Formula; Case; Method; Remark; Result
O vacancy decorated with 2 H atoms near the amorphous HfO2/amorphous InGaZn4O7 interface; 1.0 Å into the a-HfO2 from interface 1; HISS; "one site in one model; not checked against measurements"; "E_bind(2 H) referenced to free atoms, positive for binding, q = +1 for both initial and final states 4.21 eV; E_bind(2 H) referenced to free atoms, positive for binding, q = 0 for both initial and final states 5.76 eV"
O vacancy decorated with 2 H atoms near the amorphous Al2O3/amorphous In3GaZn2O8 interface; 0.4 Å into the a-In3GaZn2O8 from interface 1; HISS; "one site in one model; not checked against measurements"; E_bind(2 H) referenced to free atoms, positive for binding, q = 0 for both initial and final states 5.16 eV
O vacancy decorated with 2 H atoms near the amorphous SiO2/amorphous InGaZnO4 interface; 1.6 Å into the a-SiO2 from interface 1; HSE06; "one site in one model; the passivant doesn't stay bonded at the defect; includes a wider rearrangement of the stack; its depth differs with its charge; not checked against measurements"; "binding energy against dissociation into 2 free H atoms (positive = bound), at E_F = E_V of amorphous InGaZnO4 10.29 eV; total binding energy with respect to 2 isolated H atoms (positive = stable), Fermi level at the middle of the a-InGaZnO4 band gap 7.67 eV"
O vacancy with added 2 H near the interface of amorphous Al2O3 on β-Ga2O3(-201); 1.1 Å into the β-Ga2O3 from interface 1; HSE06; "one site in one model; not checked against measurements"; "E_bind(2 H) referenced to free atoms, positive for binding, q = +2 for both initial and final states 5.86 eV; binding energy (positive if bound) relative to 2 free H atoms (Fermi level at the CBM of β-Ga2O3) 2.23 eV"
an O vacancy with added 2 H near the interface of amorphous Al2O3 on amorphous InGaZnO4; 2.5 Å into the amorphous InGaZnO4 from interface 2; HSE06; "one site in one model; a nearby site is lower; a lower state of another sort isn't counted; a lower structure may be missing; includes a wider rearrangement of the stack; not checked against measurements"; E_bind(2 H) referenced to free atoms, positive for binding, q = +2 for both initial and final states 6.23 eV
2 H added to a Ga vacancy near the interface of a-Al2O3 deposited on a-InGa3Zn2O8; 2.2 Å into the a-InGa3Zn2O8 from interface 1; HSE06; "one site in one model; not checked against measurements"; binding energy against dissociation into 2 free H atoms (positive = bound), at E_F = E_V of amorphous InGa3Zn2O8 10.29 eV